First-principles data

| Crystal | Space group | Case | Functional | Result | experimental value |
|---|---|---|---|---|---|
| cubic MgTi3C | #221 | - | PET-MAD-S 1.6 (machine-learned potential) | ΔEf -0.40 eV atom⁻¹ | - |
| WMo2Se6 | P-6m2 | -1.5% biaxial strain in the (0001) plane | rev-vdW-DF2 | total energy per atom referenced to zero strain 6.661 meV atom⁻¹; average in-plane normal stress (+ tensile, − compressive) -3.335 GPa | - |
| CoPtNi | P3m1 | - | PBEsol | cell volume per atom 12.3 Å³/atom | - |
| rhombohedral MgCd3S2Se2 | #160 | (0001)-plane biaxial strain: +3%, cell clamped out of plane | PBEsol | total energy per atom referenced to zero strain 17.46 meV atom⁻¹; average in-plane normal stress (+ tensile, − compressive) 4.531 GPa | - |
| Ag2CuSiO4 | I-4 | - | r2SCAN | cell volume per atom 12.9 Å³/atom | - |
| monoclinic In6PN2Sb3 | #8 | - | N12 | ΔEf 0.31 eV atom⁻¹ | - |
| La2Y3LuO9 | P3m1 | +1.6% biaxial strain in the (10-10) plane | LAK | calculated band gap 4.64 eV | - |
| VRu2Ga | Pm-3m | - | PET-MAD-S 1.6 (machine-learned potential) | cell volume per atom 13.4 Å³/atom | - |
| monoclinic Cs2SnF2Br4 | #12 | - | PBEsol | cell volume per atom 32.6 Å³/atom | - |
| monoclinic Hf2ZrTiN4 | #12 | -1.5% equibiaxial strain in (100) | PET-MAD-S 1.6 (machine-learned potential) | total energy per atom referenced to zero strain 6.093 meV atom⁻¹; average in-plane normal stress (+ tensile, − compressive) -5.799 GPa | - |
| cubic NbRuFeIn | #216 | -1.5% equibiaxial strain in (001) | LAK | cell volume per atom 15.6 Å³/atom | - |
| TaMo2N3 | R32 | - | r2SCAN | cell volume per atom 10.3 Å³/atom | - |
| HfTi2Cu4Si4 | Imm2 | +1% biaxial strain in the (010) plane, other dimensions held | PBEsol | DOS within ~0.4 eV of EF 0.516 states/eV per atom; total energy per atom referenced to zero strain 2.538 meV atom⁻¹; average in-plane normal stress (+ tensile, − compressive) 3.688 GPa | - |
| tetragonal FePdAl2 | #123 | using the FeNiAl2 cell parameters | r2SCAN-L | DOS within ~0.2 eV of EF 0.217 states/eV per atom; average electron speed at the Fermi level 6.051 10⁵ m/s | - |
| monoclinic ZrPtS3Se | #6 | - | r2SCAN+rVV10 | ΔEf -1.07 eV atom⁻¹ | - |
| orthorhombic Ca5Ga2N4 | #64 | - | r2SCAN | a-axis length 4.850 Å; unit-cell parameter b 11.13 Å; lattice parameter c 14.29 Å; volumetric mass density 3.406 g/cm^3; average nearest-neighbor distance 2.177 Å | Ca5Ga2N4 (phase not stated): density = 3.42 g/cm³ (orthorhombic, X-ray density) |